compound  symmetry  system  theory  remark  result
gas-phase reaction RhCl(CO)2 + H2 → RhH(CO)2 + HCl  -  -  transition-state theory on r2SCAN-D4//PBE0-D3(BJ)  not checked against measurements; the saddle lies below the separated products; a lower saddle may have been missed; oxidative addition wasn't searched  lg(k′/s⁻¹) at 200 °C and 100 Pa coreactant partial pressure, pseudo-first-order -1.5; lg(k′/s⁻¹) at 300 °C and 100 Pa coreactant partial pressure, pseudo-first-order 0.2; lg(k′/s⁻¹) at 400 °C and 100 Pa coreactant partial pressure, pseudo-first-order 1.4
clean In2O3(111) (bixbyite, space group Ia-3)  -  C atom (in C5H7O2; bonded to 3 H and C; one of 2 alike) of reacted acetylacetone (enol) (split into C5H7O2 (on In) and H (on O)), coverage 0.56 per nm²  HSE06 ΔSCF on r2SCAN+rVV10 geometries  not checked against measurements; other products may be lower  C 1s binding energy shift relative to C bonded to 3 H and C in gas-phase Hacac (1.49 Å from its heavy neighbor) -0.92 eV
3-hexyne adsorbed on hydroxylated α-Al2O3(0001), with 15.3 bridging OH per nm²  -  coverage 0.73 per nm², intact  HSE06-D3//r2SCAN+rVV10  not checked against measurements  adsorbate binding energy Eb (more negative = stronger binding) -0.83 eV
hydroxylated monoclinic HfO2(-111), with 2.3 terminal OH and 2.3 bridging OH per nm²  -  surface Hf atom (bonded to 6 O, and to Co of the adsorbate; 1.6 Å below the adsorbate-free surface's top heavy atom) beside intact adsorbed CoCp(CO)2, coverage 0.76 per nm²  r2SCAN on r2SCAN+rVV10 geometries  a bond of the surface opens  Hf Bader charge (ground state) 2.59 e
amorphous InGaZnO4 of low density (5.24 g/cm³)  -  O atom (bonded to 2 In and 2 Zn at 1.94 to 2.41 Å), defect-free, quenched sample 4  r2SCAN with semicore states  such values missed their lab check; a learned potential made the glass  NQCC C_Q for ¹⁷O 2.61 MHz
the gas-phase reaction SiH4 + NH3 → SiH3(NH2) + H2  -  -  PBE0-D3(BJ)  -  molar enthalpy of reaction, Δ_rH_m, at 298 K -25.5 kJ mol⁻¹; ΔS of reaction at T = 298 K and p = 1 bar -2 J/(mol K)
CuCl2(001)  -  ligand transfer Cl* + H(Me2amd) → Me2amd* + HCl (Me2amd = N,N'-dimethylacetamidinate), which hands Me2amd to a top Cu atom (originally bonded to 4 Cl), 1.67 nm² cell  HSE06-D3(BJ)//r2SCAN+rVV10  r2SCAN+rVV10 missed its lab check on barriers; a higher saddle may lie on the way; a lower magnetic state may exist; a lower path may exist; a surface atom is also pulled from its site; its electronic state is in doubt; the saddle may be that of another motion  intrinsic activation energy (relative to the adsorbed reactant) 2.21 eV; apparent activation barrier relative to the separated reactants 1.74 eV; reverse reaction barrier with the products still adsorbed -0.13 eV
4H-SiC  -  vacancy–Cl complex (V_Si–Cl_C), 4H polytype, charge 0, spin 1/2, on the hexagonal site of C and the quasi-cubic site of Si, about C1 symmetry, nucleus: C with 3 Si at 1.83 to 1.84 Å, with the most spin  r2SCAN on HSE06 geometries  in a test radical the isotropic part was over 25% off the all-electron value  ¹³C Fermi contact term a 135 MHz; ¹³C anisotropic hyperfine parameter b (A∥ = a + 2b) 55.2 MHz
aqueous Si-Ge scission with HF2⁻ as the etching species (SiF3-GeH3 cluster for SiGe)  -  3 further explicit waters, etchant at 1 mol/L, associative path  ωB97M-V/SMD//B3LYP-D4  this method missed its lab check; a structure keeps a stray imaginary mode  relative electronic energy of the product complex (separated reactants set to zero) -209.1 kJ mol⁻¹
the reaction cyclo[CH2CH2CHCHCH]* → CpH* + H* on Mo(111)  -  -  optB88-vdW//rev-vdW-DF2  the same calculation in rev-vdW-DF2 missed its lab check  forward activation barrier from the adsorbed reactant 0.23 eV
Al-doped SiGe (F-43m, 6.25% of Si sites substituted, 1.5×10²¹ cm⁻³)  -  ordered alloy, periodic array of neutral dopants, at the undoped r2SCAN lattice, no spin-orbit coupling  HSE06 on r2SCAN geometries  this method missed its lab check  optical effective mass of the undoped host at the same hole concentration in the rigid-band approximation 0.349 m0; bare plasma energy for the same number of holes in the rigid bands of the undoped host 2.41 eV
V_O with added H near the a-HfO2/a-In3GaZn2O8 interface  -  0.8 Å into the amorphous HfO2 from interface 1  TASK  one site in one model; shallow levels aren't counted; the passivant doesn't stay bonded at the defect; the defect moves or rebonds away from this site  lowest-formation-energy charge state with the Fermi level at the valence band edge of amorphous In3GaZn2O8 3 e; stable charge state with the Fermi level at the conduction band minimum of a-In3GaZn2O8 1 e
gas-phase reaction Ta(NMe2)5 + H2O → Ta(NMe2)4(OH) + HNMe2  -  -  transition-state theory on ωB97M-V//PBE0-D3(BJ)  not checked against measurements; the reactants first form a complex; the barrier from the reactants' complex may be much higher  lg(k′/s⁻¹) at 200 °C and 100 Pa coreactant partial pressure, pseudo-first-order 2.7; lg(k′/s⁻¹) at 300 °C and 100 Pa coreactant partial pressure, pseudo-first-order 2.5; lg(k′/s⁻¹) at 400 °C and 100 Pa coreactant partial pressure, pseudo-first-order 2.4
Ir(CH2CHCH2)3(ads) → Ir(CH2CHCH2)2(CH2CCH2)(ads) + H(ads) on the Ir(111) surface  -  -  r2SCAN+rVV10//rev-vdW-DF2  this method puts whole depositions too far uphill  ΔEr (each adsorbed species calculated separately) -3.25 eV
atomic Cl adsorbed on Ni/Si-terminated NiSi(010) (axes b < a < c)  -  -  detailed balance with unit sticking on RPBE//rev-vdW-DF2  the same calculation in rev-vdW-DF2 missed its lab check on binding energies  log10(k_des/s⁻¹) at 200 °C -19.3; log10(k_des/s⁻¹) at 300 °C -13.5; log10(k_des/s⁻¹) at 400 °C -9.4
SiFN(CH3)2(ads) → N(CH3)2(ads) + SiF(ads) on RhSi(011) with Si termination, MnP structure type, axes b < a < c  -  -  harmonic transition-state theory on rev-vdW-DF2  this method missed its lab check on barriers  200 °C forward rate constant, log10(k/s⁻¹) 7.0; 300 °C forward rate constant, log10(k/s⁻¹) 8.2; 400 °C forward rate constant, log10(k/s⁻¹) 9.0
amorphous In-Ga-Zn oxide (In:Ga:Zn = 1:1:2)  -  O atom (bonded to 2 In and 2 Zn; 3.19 Å from the defect) at an O vacancy holding one H (charge -1; as H on metal; the missing O was bonded to 2 In and 2 Zn; nearest metals In at 1.7 Å, Zn at 1.9 Å, Zn at 2.0 Å, Zn at 2.6 Å and Zn at 3.3 Å)  HSE06 on r2SCAN geometries  such values missed their lab check; a learned potential made the glass; it may ionize in a larger cell; metals trap two of the electrons, and in HSE06 such forms are almost never as stable as charge +1; includes a lasting rearrangement of the glass  NQCC C_Q for ¹⁷O -2.16 MHz
α-quartz SiO2  #154  F–B complex (F_O–B_Si), charge 0  DFT-r2SCAN  such values missed their lab check  initial-state O 1s core-level binding energy shift relative to the pristine crystal for an atom 3.9 Å from the defect center -0.01 eV; initial-state O 1s core-level binding energy shift relative to the pristine crystal for an atom 4.2 Å from the defect center 0.06 eV; initial-state Si 2p core-level binding energy shift relative to the pristine crystal for an atom 4.6 Å from the defect center 0.09 eV
single Sn atom on freestanding 1H-NbS2 monolayer with an S divacancy formed by removing the top and bottom S atoms of one column  -  -  RPBE on rev-vdW-DF2 geometries  the same calculation in r2SCAN+rVV10 missed its lab check; a lower state that displaces an atom of the sheet isn't counted  binding strength at the deepest site, measured from the isolated atom (positive if bound) 3.26 eV; ΔE at the most stable site, relative to an adatom on the defect-free sheet 0.20 eV
bare TiN(100)  -  HfCl4 adsorbed on a full inhibitor layer of pyridine (bound by pyridine → C5H4N* + ½ H2; 4.5 per nm²), 1.78 nm² cell  rev-vdW-DF2//r2SCAN+rVV10  not checked against measurements  E_ads of the molecule (negative = bound) -0.33 eV
ionizing collision of an electron with a free BH(NH3) molecule producing B(NH3) + H⁺ + 2e  -  -  B2GP-PLYP-D3(BJ)//ωB97X-D3(BJ)  not checked against measurements; a ground state's spin is unsure  minimum energy thermochemically required for the reaction at 0 K 17.12 eV
AlN  -  C interstitial (C_i), charge +3, spin 1/2, about C3v symmetry, nucleus: N with 1 C at 1.47 Å and 3 Al at 1.94 to 2.01 Å, 1.47 Å from the atom with the most spin, mean of 3 alike  DFT-HSE06  this charge is never the stable one; a lower, rearranged state exists  ¹⁴N principal hyperfine coupling constant (smallest in magnitude) 3.67 MHz; intermediate-magnitude principal value of the ¹⁴N hyperfine tensor 3.94 MHz; principal ¹⁴N hyperfine coupling constant of largest magnitude 18.7 MHz; core contribution to A_iso(¹⁴N) -3.92 MHz
a shorted capacitor of polar (Pca21) Hf0.5Zr0.5O2 (001) between W(110) electrodes  -  8 cation planes thick, ordered alloy, bcc W strained to fit the film, abrupt single-domain model, polarization counted from cubic fluorite, with La in place of all the outermost cations and 1/2 O removed for each outermost cation at its top interface, polarized toward the top interface  LDA on r2SCAN+rVV10 geometries  the same calculation in HSE06 missed its lab check  φBn at the interface where P points from the electrode into the film 1.20 eV; electron barrier height for polarization directed toward the interface 1.25 eV; Φp (P pointing away from the interface) 2.78 eV; hole barrier height for polarization directed toward the interface 2.73 eV
the reaction Al(CH3)I2* → AlI2* + CH3* on Al-terminated Al3Ti(110)  -  -  harmonic transition-state theory on RPBE//rev-vdW-DF2  -  200 °C forward rate constant, log10(k/s⁻¹) 8.6; 300 °C forward rate constant, log10(k/s⁻¹) 9.2; 400 °C forward rate constant, log10(k/s⁻¹) 9.6; 300 °C reverse rate constant per site at unit coverages, log10(k/s⁻¹) 9.8; common logarithm of the reaction probability per molecule striking the surface from the gas at 300 °C -0.2
otherwise H-covered Si(001)-2×1  -  reaction Si2H5* → SiH* + SiH4(g) (elimination from an adsorbed fragment; the group's SiH3 leaves with one of its own H atoms) at the two atoms of one dimer (Ge-Si2H5 and Ge-H), 2.36 nm² cell  r2SCAN+rVV10  not checked against measurements  E_rxn to fully separated products 2.02 eV; reaction energy ΔE before by-product desorption, products adsorbed 1.90 eV; desorption energy of the volatile product 0.13 eV
isolated neutral Mn–Hg atom pair  -  lowest electronic state found  scalar-relativistic r2SCAN  -  gap from the lowest to the next electron configuration found with the atoms 0.3 Å apart 0.03 eV; gap from the lowest to the next electron configuration found with the atoms 0.6 Å apart 0.02 eV; gap from the lowest to the next electron configuration found with the atoms 0.7 Å apart 0.07 eV; gap from the lowest to the next electron configuration found with the atoms 0.8 Å apart 0.02 eV; gap from the lowest to the next electron configuration found with the atoms 0.9 Å apart 0.11 eV; gap from the lowest to the next electron configuration found with the atoms 1 Å apart 0.42 eV
reaction between surface-bound Zn(C2H5) and H that leaves Zn and C2H6 adsorbed on the (111) plane of copper  -  -  r2SCAN+rVV10//rev-vdW-DF2  the same calculation in rev-vdW-DF2 missed its lab check  E_act vs. separately adsorbed reactants 1.54 eV
a bilayer of H-MoSTe (S-Mo-Te from the bottom) on MoSe2 in AbA BcB stacking  -  sites lettered from the bottom, anions in capitals, strained to a common lattice  HSE06 on r2SCAN+rVV10 geometries  not checked against measurements  VBM at Γ relative to the vacuum level above -4.012 eV; wavefunction weight on layer 1 from the bottom at the valence band edge Ev 56 %; wavefunction weight on layer 2 from the bottom at the valence band edge Ev 44 %; E_CBM at wave vector 0.56 × ΓK w.r.t. the vacuum above the top surface -3.131 eV; layer-projected weight of the conduction band minimum (CBM) on layer 1 from the bottom 2 %; layer-projected weight of the conduction band minimum (CBM) on layer 2 from the bottom 98 %
amorphous mixed oxide of indium, gallium and zinc in the atomic proportions 1:1:4  -  Zn atom (bonded to 4 O; 3.55 Å from the defect) at an O vacancy holding one H (charge +1; as H on metal; the missing O was bonded to 4 Zn; nearest metals Zn at 2.0 Å, Zn at 2.0 Å, Zn at 2.0 Å, Zn at 3.0 Å and Zn at 3.4 Å)  DFT-r2SCAN  not checked against measurements; a learned potential made the glass; without the cell's charged background, about 0.2 eV higher per unit of positive charge; with the core hole its sign may differ  Zn 1s XPS binding energy shift (initial-state approximation) referenced to the mean of all Zn sites in the defect-free film 0.10 eV; initial-state Zn 1s core-level binding energy shift relative to the same atom in the defect-free structure 0.14 eV
gaseous WHCl3⁻  -  quartet, anion of: trichlorohydridotungsten  ωB97M-V//ωB97X-D3(BJ)  the doublet is spin-contaminated, so the true gap may differ much  E_elec(S = 1/2) − E_elec(S = 3/2) 0.40 eV
rutile SnO2  -  substitutional vanadium on the Sn site, charge +1, no free-carrier scattering, 1e20 defects/cm³  HSE06 (partly with r2SCAN force constants) + T-matrix and Boltzmann transport  the same calculation in r2SCAN missed its lab check on dopants that give free carriers; the defect's scattering is probably a little low; the change in the bonds probably reaches beyond the atoms calculated; rough, as an atom is too loosely held to be harmonic  average phonon-defect relaxation rate 1/τ at 1.5 THz, force-constant change only 1.4 ns⁻¹; average phonon-defect relaxation rate 1/τ at 2 THz, force-constant change only 6.1 ns⁻¹; average phonon-defect relaxation rate 1/τ at 3 THz, force-constant change only 100 ns⁻¹; average phonon-defect relaxation rate 1/τ at 4 THz, force-constant change only 79 ns⁻¹; average phonon-defect relaxation rate 1/τ at 6 THz, force-constant change only 48 ns⁻¹; average phonon-defect relaxation rate 1/τ at 8 THz, force-constant change only 95 ns⁻¹
ψ-Au3In2  -  r2SCAN structure  r2SCAN+SOC + Boltzmann transport with a constant mean free path  not checked against measurements; the lattice has imaginary phonons at 295 K in one or more functionals  transverse ordinary magnetoresistance Δρ/ρ0 (three-axis mean, B × mean free path = 100 T·nm) 1.6 %; transverse ordinary magnetoresistance Δρ/ρ0 (three-axis mean, B × mean free path = 1000 T·nm) 48 %; longitudinal Lorentz-force magnetoresistance Δρ/ρ0 (three-axis mean, B × mean free path = 100 T nm) 0.88 %; longitudinal Lorentz-force magnetoresistance Δρ/ρ0 (three-axis mean, B × mean free path = 1000 T nm) 20 %